compound, space group, functional, Δω = ω(compressed) − ω0 of the highest Raman-active mode at 1% linear compression [1/cm]
InGeTe, "R3̄m, no. 166", PBEsol, 2.64
Ru5Si3, Pbam, r²SCAN, 15.4
Sc2GeTe4, C2/m, r²SCAN, 6.18